Computed values

- ordered Mg0.25Hg0.75S in I-42m: r²SCAN+rVV10 hydrogenic donor ionization energy ED 5.9 meV, aB* of a hydrogen-like donor 75.6 Å, static relative permittivity εr screening a point charge 16.3
- HgBe3Te4 in I-42m, interstitial H: the study of a defect in HSE06 (with r²SCAN+rVV10's lattice and size correction) depth of the defect donor level from the conduction band edge (HSE06 hybrid functional) 1.18 eV, acceptor transition level of the defect above the valence band maximum (HSE06) 0.74 eV, HSE06 depth of the defect's deepest level from the nearer band edge 0.74 eV, HSE06 defect formation energy of interstitial hydrogen in the +1 charge state (Fermi level at the VBM, H2 gas reservoir) 1.30 eV
- ordered BeGa1.25Al0.75O4 in P-1: r2SCAN magnetic moment per atom 0.00 Bohr magnetons per atom
- CaNb2Ir2 in I4/mmm: r2SCAN E_form -0.55 eV atom⁻¹